First-principles data

r2SCAN run on diamond-cubic germanium, F–O defect pair (Fᵢ–Oᵢ), -1 charge state, lattice parameters fixed at experimental values finished: Bader charge of one Ge atom 1.5 Å from the defect center = 0.84 e, Bader charge of one Ge atom 2.0 Å from the defect center = 0.59 e, Bader charge of one Ge atom 2.8 Å from the defect center = 0.18 e, average partial charge from Bader analysis of 2 germanium atoms 3.0 Å away from the defect center = 0.03 e, Bader charge of one Ge atom 3.5 Å from the defect center = 0.02 e, average partial charge from Bader analysis of 2 germanium atoms 3.6 Å away from the defect center = -0.01 e
r2SCAN run on α-quartz GeO2 [P3121], N on O's site, charge -1 finished: Bader charge of one Ge atom 3.2 Å from the defect center = 2.50 e, Bader charge of one O atom 3.3 Å from the defect center = -1.26 e, Bader charge of one O atom 3.4 Å from the defect center = -1.26 e, Bader charge of one O atom 3.5 Å from the defect center = -1.26 e
r2SCAN on r2SCAN+rVV10 geometries run on Si0.5Ge0.5(100)-(2×1), with one Cl on each dimer atom, surface Ge atom (bonded to Cl, 2 Si and Ge; 2.1 Å below the surface's top heavy atom; one of 2 alike) (remark: one random arrangement of the alloy) finished: Ge Bader charge (ground state) = 0.32 e, Q_Bader of Ge (final state, incl. core-hole charge) = -0.12 e